Calculated properties

orthorhombic BaCu2Se2 by r²SCAN+rVV10 -> magnetic moment per atom 0.0 μB per atom
Mg4NiBi (space group C2/c) by r2SCAN -> magnetic moment per atom 0.0 μB per atom
monoclinic La2 Rh2 Zn1 (space group C2/c) by r²SCAN+rVV10 -> magnetic moment per atom 0.0 μB per atom
CsHgIn6 (space group R-3m) by r2SCAN -> magnetic moment per atom 0.0 μB per atom
hexagonal N1 P2 Zr6 (space group P-62m) by r2SCAN -> magnetic moment per atom 0.0 μB per atom
orthorhombic C2 Sn1 Ta4 (space group Cmcm) by r2SCAN -> magnetic moment per atom 0.0 μB per atom
orthorhombic Al1 In1 O2 (space group Ima2) by r²SCAN+rVV10 -> magnetic moment per atom 0.0 μB per atom
ilmenite magnesium metastannate by r²SCAN+rVV10 -> magnetic moment per atom 0.0 μB per atom
rhombohedral Bi1 Lu1 O3 (space group R3c) by r²SCANh -> magnetic moment per atom 0.0 μB per atom
ullmannite-type PdSbSe by optB86b-vdW -> magnetic moment per atom 0.0 μB per atom
orthorhombic Au4 In9 Nd11 (space group Cmmm) by r2SCAN (remark: 4f moments left out) -> magnetic moment per atom 0.0 μB per atom
In3SbSe6 (space group P-1) by r²SCAN+rVV10 -> magnetic moment per atom 0.0 μB per atom
orthorhombic As2 Ca1 Rh1 (space group Pnma) by r2SCAN -> magnetic moment per atom 0.0 μB per atom
trigonal C1 Sc4 (space group P-3m1) by r2SCAN (remark: the magnetic order is undecided) -> magnetic moment per atom 0.3 μB per atom
orthorhombic Cu5 In1 Y12 (space group Immm) by r2SCAN -> magnetic moment per atom 0.0 μB per atom
monoclinic Cu1 Nb1 O3 (space group C2/m) by r²SCAN+rVV10 -> magnetic moment per atom 0.0 μB per atom